Mg4CdTe5 in P3m1, electrons | r2SCAN+SOC | 300 K Seebeck coefficient when doped to 1e+18 carriers per cubic centimeter: -302 μV/K | 300 K Seebeck coefficient when doped to 1e+19 carriers per cubic centimeter: -111 μV/K | 300 K Seebeck coefficient when doped to 1e+20 carriers per cubic centimeter: -21 μV/K
Al₂Sr₃Ge₂ in Immm, conduction electrons | HSE06+SOC | 300 K Seebeck coefficient when doped to 1e+18 carriers per cubic centimeter: -1 μV/K | 300 K Seebeck coefficient when doped to 1e+19 carriers per cubic centimeter: -1 μV/K | 300 K Seebeck coefficient when doped to 1e+20 carriers per cubic centimeter: -1 μV/K | 300 K Seebeck coefficient when doped to 1e+21 carriers per cubic centimeter: 1 μV/K
ilmenite NaSbO₃, conduction electrons | HSE06+SOC | 300 K Seebeck coefficient when doped to 1e+18 carriers per cubic centimeter: -379 μV/K | 300 K Seebeck coefficient when doped to 1e+19 carriers per cubic centimeter: -191 μV/K | 300 K Seebeck coefficient when doped to 1e+20 carriers per cubic centimeter: -58 μV/K
ZrRu3C in Pm-3m, holes | r2SCAN+SOC (remark: The undoped crystal's own electrons and holes change the coefficient by 10 μV/K or more up to 10²¹ per cm³ at 300 K, up to 10²¹ at 600 K and up to 10²¹ at 900 K, and the second set's often at heavier doping and lower temperature too. Those values hang on the overlap, and on giving electrons and holes the same relaxation time. r2SCAN can close a real gap. HSE06 gives these bands no gap) | 300 K Seebeck coefficient when doped to 1e+18 carriers per cubic centimeter: 0 μV/K | 300 K Seebeck coefficient when doped to 1e+19 carriers per cubic centimeter: 0 μV/K | 300 K Seebeck coefficient when doped to 1e+20 carriers per cubic centimeter: 0 μV/K | 300 K Seebeck coefficient when doped to 1e+21 carriers per cubic centimeter: 0 μV/K
Ag₅PO₄Se in P4/nmm, p-type conduction | r2SCAN+SOC (remark: The undoped crystal's own electrons and holes change the coefficient by 10 μV/K or more up to 10¹⁸ per cm³ at 600 K and up to 10¹⁹ at 900 K, and the second set's often at heavier doping and lower temperature too. Those values hang on the gap, and on giving electrons and holes the same relaxation time. r2SCAN usually makes a gap too narrow. HSE06 gives these bands a gap of 1.34 eV) | 300 K Seebeck coefficient when doped to 1e+18 carriers per cubic centimeter: 572 μV/K | 300 K Seebeck coefficient when doped to 1e+19 carriers per cubic centimeter: 375 μV/K | 300 K Seebeck coefficient when doped to 1e+20 carriers per cubic centimeter: 189 μV/K | 300 K Seebeck coefficient when doped to 1e+21 carriers per cubic centimeter: 62 μV/K
TiO₂ in Pnma, conduction electrons | r2SCAN+SOC | 300 K Seebeck coefficient when doped to 1e+18 carriers per cubic centimeter: -675 μV/K | 300 K Seebeck coefficient when doped to 1e+19 carriers per cubic centimeter: -477 μV/K | 300 K Seebeck coefficient when doped to 1e+20 carriers per cubic centimeter: -282 μV/K | 300 K Seebeck coefficient when doped to 1e+21 carriers per cubic centimeter: -106 μV/K
hexagonal TiBaO₃ in P6₃/mmc, p-type conduction | HSE06+SOC | 300 K Seebeck coefficient when doped to 1e+18 carriers per cubic centimeter: 619 μV/K | 300 K Seebeck coefficient when doped to 1e+19 carriers per cubic centimeter: 422 μV/K | 300 K Seebeck coefficient when doped to 1e+20 carriers per cubic centimeter: 229 μV/K | 300 K Seebeck coefficient when doped to 1e+21 carriers per cubic centimeter: 97 μV/K
BeZn₃Se₄ in I4̄2m, conduction electrons | r2SCAN+SOC | 300 K Seebeck coefficient when doped to 1e+18 carriers per cubic centimeter: -262 μV/K | 300 K Seebeck coefficient when doped to 1e+19 carriers per cubic centimeter: -99 μV/K | 300 K Seebeck coefficient when doped to 1e+20 carriers per cubic centimeter: -26 μV/K
langasite-type HfGa₅La₃O₁₄, p-type conduction | HSE06+SOC | 300 K Seebeck coefficient when doped to 1e+18 carriers per cubic centimeter: 739 μV/K | 300 K Seebeck coefficient when doped to 1e+19 carriers per cubic centimeter: 540 μV/K | 300 K Seebeck coefficient when doped to 1e+20 carriers per cubic centimeter: 344 μV/K | 300 K Seebeck coefficient when doped to 1e+21 carriers per cubic centimeter: 152 μV/K
CaSrF₄ in R3̄m, p-type conduction | r2SCAN+SOC | 300 K Seebeck coefficient when doped to 1e+18 carriers per cubic centimeter: 764 μV/K | 300 K Seebeck coefficient when doped to 1e+19 carriers per cubic centimeter: 566 μV/K | 300 K Seebeck coefficient when doped to 1e+20 carriers per cubic centimeter: 368 μV/K | 300 K Seebeck coefficient when doped to 1e+21 carriers per cubic centimeter: 179 μV/K
RuMg₂LiH₇ in P6₃/mmc, conduction electrons | r2SCAN+SOC | 300 K Seebeck coefficient when doped to 1e+18 carriers per cubic centimeter: -565 μV/K | 300 K Seebeck coefficient when doped to 1e+19 carriers per cubic centimeter: -367 μV/K | 300 K Seebeck coefficient when doped to 1e+20 carriers per cubic centimeter: -179 μV/K | 300 K Seebeck coefficient when doped to 1e+21 carriers per cubic centimeter: -52 μV/K
SrZnC₂O₆ in R3̄, conduction electrons | HSE06+SOC | 300 K Seebeck coefficient when doped to 1e+18 carriers per cubic centimeter: -490 μV/K | 300 K Seebeck coefficient when doped to 1e+19 carriers per cubic centimeter: -294 μV/K | 300 K Seebeck coefficient when doped to 1e+20 carriers per cubic centimeter: -121 μV/K | 300 K Seebeck coefficient when doped to 1e+21 carriers per cubic centimeter: -32 μV/K
Ba₃Nb₂O₁₈P₄ in P1̄, conduction electrons | HSE06+SOC (remark: The electrons are so heavy that they may hop rather than move in bands, which the calculation assumes) | 300 K Seebeck coefficient when doped to 1e+18 carriers per cubic centimeter: -758 μV/K | 300 K Seebeck coefficient when doped to 1e+19 carriers per cubic centimeter: -560 μV/K | 300 K Seebeck coefficient when doped to 1e+20 carriers per cubic centimeter: -360 μV/K | 300 K Seebeck coefficient when doped to 1e+21 carriers per cubic centimeter: -155 μV/K
MoMgO₄ in Cmcm, p-type conduction | HSE06+SOC | 300 K Seebeck coefficient when doped to 1e+18 carriers per cubic centimeter: 559 μV/K | 300 K Seebeck coefficient when doped to 1e+19 carriers per cubic centimeter: 362 μV/K | 300 K Seebeck coefficient when doped to 1e+20 carriers per cubic centimeter: 179 μV/K | 300 K Seebeck coefficient when doped to 1e+21 carriers per cubic centimeter: 64 μV/K
NiK₂As₂ in Cmcm, p-type conduction | HSE06+SOC | 300 K Seebeck coefficient when doped to 1e+18 carriers per cubic centimeter: 704 μV/K | 300 K Seebeck coefficient when doped to 1e+19 carriers per cubic centimeter: 506 μV/K | 300 K Seebeck coefficient when doped to 1e+20 carriers per cubic centimeter: 306 μV/K | 300 K Seebeck coefficient when doped to 1e+21 carriers per cubic centimeter: 93 μV/K
GaPtCuO₄ in Imma, conduction electrons | HSE06+SOC | 300 K Seebeck coefficient when doped to 1e+18 carriers per cubic centimeter: -424 μV/K | 300 K Seebeck coefficient when doped to 1e+19 carriers per cubic centimeter: -232 μV/K | 300 K Seebeck coefficient when doped to 1e+20 carriers per cubic centimeter: -81 μV/K | 300 K Seebeck coefficient when doped to 1e+21 carriers per cubic centimeter: -60 μV/K